Simulation summary

According to r2SCAN meta-GGA, Al$_{10}$F$_{36}$MgNiTl$_2$ [P3m1, #156] has a volume of 14 Å³/atom.